| Compound | Symmetry | Case | Theory | Result |
|---|---|---|---|---|
| MgEuTl | #62 | - | PBE+U | length of lattice vector a 8.183 Å; b 4.985 Å; lattice parameter c 8.910 Å |
| Fe5Co4Ni | P4/mmm | +1% biaxial strain in the (001) plane | PBEsol | length of lattice vector a 2.847 Å; lattice parameter c 13.62 Å; crystallographic density Dx 8.624 g/cc; average nearest-neighbor distance ⟨dNN⟩ 2.427 Å; shortest Co–neighbor distance in the first coordination shell 2.416 Å; maximum first-shell bond length around cobalt 2.847 Å |
| Ba2LaRuO6 | #2 | - | PBE0 | calculated band gap 3.0 eV |
| ordered W0.125Mo0.875N | #187 | uniaxial [0001] strain of +0.5% | PBEsol | N(E) within ~0.4 eV of EF 0.397 states/eV per atom; E_strained − E_unstrained 0.545 meV per atom; longitudinal stress in uniaxial tension (+) or compression (−) 3.559 GPa |
| La2CoSnO6 | #225 | under 5 GPa pressure | HSE06 | maximum spin magnetic moment on a single atom 0.850 μB |
| TaTi3Si4 | Pmmm | +1.6% uniaxial strain along [100], other dimensions held | LDA | N(E) within ~0.2 eV of EF 0.582 states/eV per atom; E_strained − E_unstrained 2.818 meV per atom; longitudinal stress in uniaxial tension (+) or compression (−) 3.949 GPa |
| ordered In0.25Ga0.75Sb | #6 | uniaxial [001] strain of -3% | PBE | E_strained − E_unstrained 5.860 meV per atom; longitudinal stress in uniaxial tension (+) or compression (−) -1.971 GPa |
| CoAg2Al3 | #156 | uniaxial [1-100] strain of -1% | PBE | length of lattice vector a 2.869 Å; lattice parameter c 12.85 Å; crystallographic density Dx 6.395 g/cc; average nearest-neighbor distance ⟨dNN⟩ 2.614 Å; shortest Al–neighbor distance in the first coordination shell 2.427 Å; maximum first-shell bond length around aluminum 2.904 Å |
| NiZnTi2O6 | R3 | -2% uniaxial strain along [1-100] | PBEsol | atomic volume 10 Å3/atom |
| ScCu2GaO4 | #164 | - | MACE-MPA-0 (machine-learned potential) | shear modulus (VRH average) 45.51 GPa; VRH-averaged elastic modulus E 122.3 GPa; elastic stiffness c11 184.9 GPa; elastic stiffness c12 76.52 GPa; elastic stiffness c13 89.39 GPa; elastic stiffness c33 347.1 GPa |
| InCl | - | sheet | PW91 | ionisation energy 5.2 eV |
| RbMg4YAs4 | #10 | - | MACE-MPA-0 (machine-learned potential) | atomic volume 25 Å3/atom |